{"compound": "BiMg3Al5Te9", "space_group": "P1, #1", "system": "bromine dopant on a tellurium site", "method": "the study of a defect in HSE06 (with r2SCAN+rVV10's lattice and size correction)", "ionisation energy of the Br donor (E_CBM − ED) from HSE06 [eV]": 0.26, "defect acceptor charge transition level (CTL) relative to EV from the HSE06 hybrid functional [eV]": 1.87, "deepest defect energy level above the VBM or below the CBM, whichever is closer (DFT-HSE06) [eV]": 0.26}